First-principles data

compound & system & theory & remark & overall reaction energy per atom removed [eV] \\
\hline
fluorine-passivated α-Al2O3(0001) with 15.3 fluorine atoms per nm² & reaction Al* + 3 F* + Si(CH3)3(OCH3)(g) → Al vacancy + AlF2(OCH3)(g) + SiF(CH3)3(g) at a top Al atom (originally bonded to 3 O and 3 F), 1.37 nm² supercell & RPBE//r2SCAN+rVV10 & r2SCAN+rVV10 missed its lab check on which materials etch & 2.35 \\